DFT results

* BaBe$_{2}$N$_{2}$ (space group I4/mcm): r2SCANh computed least direct gap 2.29 eV, density 4.55 g/cm³
* TaSiCl8 (space group C2/m): HSE06 hybrid DFT computed least direct gap 2.29 eV
* Y$_{2}$Po$_{2}$Te (space group R$\bar{3}$m): HSE06+D3 computed least direct gap 1.61 eV, density 7.19 g/cm³, energy above competing phases 71 meV/atom
* PtSc2MoO6 (space group Cmmm): HSE06 hybrid DFT computed least direct gap 2.10 eV
* RbSbSe$_{2}$ (space group P2$_{1}$/c): HSE06 hybrid DFT computed least direct gap 2.15 eV
* KRa2Nb3O10 (space group Cmc21): HSE06 hybrid DFT computed least direct gap 4.88 eV, computed band gap with spin-orbit coupling 4.14 eV, density 6.28 g/cm³, energy above competing phases 18 meV/atom
* PbSe (space group P4/nmm): HSE06 hybrid DFT computed least direct gap 1.07 eV [measured: PbSe (rocksalt, Fm-3m): smallest direct gap = 0.29 eV (300 K)]
* AlRuCl$_{7}$ (space group P$\bar{1}$): r2SCAN+rVV10 computed least direct gap 0.73 eV
* Li$_{2}$CoSiO$_{4}$ (space group I$\bar{4}$2m): r2SCAN+U computed least direct gap 3.73 eV
* Cs$_{3}$Bi$_{2}$Br$_{9}$ (space group Cm): HSE06 hybrid DFT computed least direct gap 3.75 eV [measured: Cs3Bi2Br9 (P-3m1): band gap = 2.5 eV]
* CdInO2Cl (space group P-3m1): rev-vdW-DF2 computed least direct gap 0.21 eV
* AlP (space group Pbca): HSE06 hybrid DFT computed least direct gap 3.00 eV [measured: AlP (F-43m): smallest direct gap = 3.6 eV (298 K, at zone centre)]
* tetragonal KSbF$_{6}$ (space group P4$_{2}$/mcm): DFT (PBE) computed least direct gap 4.98 eV
* Rb2MgPdF6 (space group I4/mmm): r2SCAN+rVV10 computed least direct gap 1.57 eV
* Yb2Ti2O7 (space group Fd-3m): r2SCAN meta-GGA computed least direct gap 0.67 eV
* La$_{2}$BrCl$_{2}$ (space group C2/m): HSEsol computed least direct gap 0.84 eV, density 4.52 g/cm³, energy above competing phases 15 meV/atom